First-principles data

We ran r²SCAN on substitutional Fe on the Al site (FeAl) in Ta₂AlC MAX phase (1 out of 8) and found that its ΔE_sub is 1.23 eV.

We ran GGA-PBEsol on substitutional Fe on the Ru site (FeRu) in tetragonal Ta₂W₂Ru (space group I4/mmm) (1 out of 5) and found that its ΔE_sub is 0.31 eV.